Simulation summary

DFT-PBEsol run on CoNiSi (Pnma, No. 62) finished: energy of formation = -0.57 eV per atom
DFT-PBE run on Hf2VC3 (P21/m) finished: energy of formation = -0.75 eV per atom
DFT-PBE run on La3Sc2InN6 (P3m1) finished: energy of formation = -1.10 eV per atom
PBE+U run on V3NaK2F12 (R-3m, No. 166) finished: energy of formation = -3.21 eV per atom
MACE-MPA-0 (machine-learned potential) run on AgNaO (I4/mmm, No. 139) finished: energy of formation = -0.91 eV per atom
r²SCAN+D3(BJ) run on Al2CS (R3m, No. 160) (remark: doubtful: it includes the strain energy of another functional's geometry) finished: energy of formation = -0.63 eV per atom
PET-OMat-S (machine-learned potential) run on Ta5C2N3 (R-3m, No. 166) finished: energy of formation = -0.80 eV per atom
MACE-MPA-0 (machine-learned potential) run on AgCu2Zr (Fm-3m, No. 225) finished: energy of formation = -0.08 eV per atom
DFT-PBE run on TiTaN2 (P3m1) (remark: doubtful: it includes the strain energy of another functional's geometry) finished: energy of formation = -0.99 eV per atom
DFT-PBE run on FePbO2 (P4/mmm, No. 123) finished: energy of formation = -0.94 eV per atom
DFT-PBEsol run on BaS (P63/mmc), started as wurtzite finished: energy of formation = -2.01 eV per atom [experiment: BaS (Fm-3m): formation enthalpy = -463.6 kJ/mol (298.15 K, solution calorimetry and equilibria)]
PET-OMAD-S (machine-learned potential) run on NbBiAs2I2 (Imm2, No. 44) finished: energy of formation = -0.19 eV per atom
SevenNet-l3i5 (machine-learned potential) run on antiperovskite ZnFe3C finished: energy of formation = -0.07 eV per atom
TPSS run on Zn3CdSe4 (R3m, No. 160) (remark: doubtful: it includes the strain energy of another functional's geometry) finished: energy of formation = -0.64 eV per atom
DFT-PBEsol run on Sn2NiAg (P-3m1, No. 164) (remark: doubtful: it includes the strain energy of another functional's geometry) finished: energy of formation = -0.15 eV per atom
DFT (r2SCAN) run on TiWSi2 (Pmc21, No. 26) (remark: doubtful: it includes the strain energy of another functional's geometry) finished: energy of formation = -0.36 eV per atom
DFT-PBEsol run on InGa3Sb4 (I-42m), I-42m order finished: energy of formation = -0.10 eV per atom
DFT-PBEsol run on Sn4Te3Se (R3m, No. 160) finished: energy of formation = -0.31 eV per atom
DFT-PBE run on PbCoCr2 (Fm-3m, No. 225) finished: energy of formation = 0.63 eV per atom
PET-OMAD-S (machine-learned potential) run on RbN3 (P4/mmm, No. 123) finished: energy of formation = -0.24 eV per atom [experiment: RbN3 (I4/mcm): formation enthalpy = -0.42 kJ/mol (298 K)]
PW91 run on rutile CrO2 (P42/mnm), started as Pnnm (remark: doubtful: it includes the strain energy of another functional's geometry) finished: energy of formation = -2.01 eV per atom [experiment: formation enthalpy = -143 kcal/mol]
DFT-PBEsol run on Ba2SiGeF12 (C2/m, No. 12) finished: energy of formation = -3.32 eV per atom
PBE+D3(BJ) run on Cd2SeTe (P-4m2, No. 115) (remark: doubtful: it includes the strain energy of another functional's geometry) finished: energy of formation = -0.44 eV per atom
DFT-PBEsol run on Ni6WTa (P-6m2, No. 187) finished: energy of formation = -0.22 eV per atom